We ran LDA (VWN) on Pb substituting for Mo in beta-MoGe2 in I4/mmm (20% Pb) and found that its near-Fermi-level density of states (DOS, window half-width ≈ 0.4 eV) is 0.447 states/eV per atom. When the (111) surface plane of L12 CrPt3 in Pm-3m, cubic (slab thickness = 6.7 Å) is calculated with GGA-PBEsol, the average distance from each atom to its closest neighbor is 2.687 Å, the vertical distance between the film's topmost and bottommost nuclei is 4.423 Å and the minimum distance between any two atoms is 2.672 Å.